First-principles data

According to r2SCAN on r2SCAN+rVV10 geometries, a Hf atom (in HHfI2O; bonded to O and 2 I, and to 2 O of the surface) of the adsorbed product of the step O-HfI3* + H2O → O-HfI2(OH)* + HI (earlier: HfI4 binds at O-H and loses I as HI) on (101)-oriented α-cristobalite SiO<sub>2</sub> with a single-silanol surface concentration of 4.9 × 10¹⁴ cm⁻² (θ = 0.61 nm⁻²) (remark: the product may have lower forms) has a ground-state partial charge on Hf from Bader analysis of 2.39 e, a Hf Bader charge (core-hole state, incl. hole charge) of 2.35 e and a change in adsorbate Bader electron population from the ground state to the core-hole state (overestimates electron transfer) of 0.28.
According to RPBE//r2SCAN+rVV10, the etch step (*N)2SiF2 + NH3(g) → (*N)SiF2(NH2) + *NH (NH3 breaking the Si-N back bond; once the site has reacted with 1 HF; the site also has a dative bond to *NH2) on beta-Si<sub>3</sub>N<sub>4</sub> (0001) surface bearing 6.0 NH<sub>2</sub> and 6.0 NH per nm² (simulation cell with a 1.50 nm² cross-section parallel to the surface) (remark: r2SCAN+rVV10 missed its lab check on barriers; other bonds change too) has a reverse activation energy of 1.93 eV.